Calculated properties

r2SCAN meta-GGA run on tetragonal Pd4AgHg3 in P4/mmm finished: atomic volume = 17.1 A^3/atom
r2SCAN meta-GGA run on hexagonal Ta3Si4N9 in P-6m2 finished: atomic volume = 10.8 A^3/atom
r2SCAN meta-GGA run on orthorhombic Ta3Ir12As2 in C222 finished: atomic volume = 15.2 A^3/atom
r2SCAN+rVV10 run on monoclinic In5Ge4Se14 in C2/m finished: atomic volume = 25.6 A^3/atom
r2SCAN+rVV10 run on cubic Ga4Si7P12Te4 in P-43n finished: atomic volume = 18.9 A^3/atom
r2SCAN meta-GGA run on trigonal KZnBe3AsTe3 in P3m1 finished: atomic volume = 23.8 A^3/atom
r2SCAN meta-GGA run on tetragonal Sc2P3N7 in P-42_1m finished: atomic volume = 10.4 A^3/atom
r2SCAN meta-GGA run on trigonal CaLa3Ni4 in P3m1 finished: atomic volume = 26.0 A^3/atom
r2SCAN meta-GGA run on BiCuCl4 in P21/c finished: atomic volume = 27.7 A^3/atom
r2SCAN meta-GGA run on orthorhombic ZnGe2Se3 in Pmmn finished: atomic volume = 24.8 A^3/atom
r2SCAN meta-GGA run on trigonal Hf2Zr2Tl3B3 in P3m1 finished: atomic volume = 17.8 A^3/atom
r2SCAN meta-GGA run on Cu24Al7Te in Pm-3m finished: atomic volume = 12.4 A^3/atom
r2SCAN meta-GGA run on Mg2GaGe2P5 in C2221 finished: atomic volume = 21.7 A^3/atom
r2SCAN+rVV10 run on monoclinic Ag2BeSiS4 in Pc finished: atomic volume = 19.0 A^3/atom
r2SCAN meta-GGA run on Gd2BeSiO6 in R-3 finished: atomic volume = 9.5 A^3/atom
r2SCAN meta-GGA run on Hf9N10H2 in P-3m1 finished: atomic volume = 11.2 A^3/atom